{"formula": "Cs₈AgAuBr₆", "sg": "Immm, no. 71", "xc": "HSE06", "formation energy per atom [eV/atom]": -1.5}
{"formula": "Ti6IrCo", "sg": "I4/mmm", "xc": "r2SCAN", "formation energy per atom [eV/atom]": -0.4}
{"formula": "Ni₄Cu₅Al₃", "sg": "P3m1, no. 156", "xc": "HSE06", "formation energy per atom [eV/atom]": -0.3}
{"formula": "TiCuB", "sg": "R-3m", "xc": "r2SCAN-L", "formation energy per atom [eV/atom]": -0.4}